Calculated properties

DFT-r2SCAN run on monoclinic ordered Mg0.2Cd0.4Zn0.4O (Cc, no. 9) finished: average volume per atom = 13.5 A^3/atom
DFT-PBEsol run on trigonal ScNb3C2P2 (P3m1, no. 156) finished: ΔEf = -0.96 eV per atom
HISS run on LaTlS2 (R-3m) finished: electron effective mass = 0.93 mₑ
r²SCAN-L run on Ni3AlSi2 (P4/mmm), at 2.5 GPa finished: optical reflectance for 589 nm light = 54.27 %, refractive index at 589 nm = 2.686, optical constant k at λ = 589 nm = 3.147, refractive index at 193 nm = 2.107, optical constant k at λ = 193 nm = 3.243
DFT-PBEsol run on tetragonal Ti2Ru2Co2ZnAl (P-4m2, no. 115) finished: theoretical band gap = 0.00 eV
DFT-r2SCAN run on tetragonal K2GeBr6 (I4/m, no. 87), with the lattice vectors of K2GeCl6 finished: Hill-averaged shear modulus GH = 5.96 GPa, Young's modulus (Voigt–Reuss–Hill average) = 17.08 GPa, C11 = 64.39 GPa, C12 = 18.51 GPa, C13 = 44.15 GPa
Hartree-Fock run on rhombohedral manganese tungsten oxide (Mn3WO6) (R-3, no. 148), ε = -1.5% along [11-20], all other strain components zero (remark: not the ground state) finished: net magnetization = 1.50 Bohr magnetons per atom
HSE06+D3 run on trigonal calcium aluminum telluride (Ca2Al2Te5) (P-3m1, no. 164), biaxially strained by +1.6% in the (0001) plane, cell otherwise fixed finished: theoretical direct gap Eg,dir = 0.949 eV, total energy per atom referenced to zero strain = 4.342 meV atom⁻¹, avg. in-plane stress (+ = tension) = 1.192 GPa
DD-r²SCANH run on triclinic Na2Ba2UO2S4 (P-1, no. 2), +3% isotropic strain within the (001) plane finished: theoretical direct gap Eg,dir = 3.280 eV
DFT (LDA) run on orthorhombic intermetallic Pt2Ni3TiAl6 (Amm2, no. 38), +2.25% axial strain in the [100] direction finished: theoretical band gap = 0.00 eV
MACE-MPA-0 (machine-learned potential) run on orthorhombic manganese antimonide (MnSb4) (Fmmm, no. 69) (remark: doubtful) finished: average volume per atom = 27.6 A^3/atom
DFT-HSE06 run on RhC6N6H3 (P-31m) finished: electron effective mass = 2.14 mₑ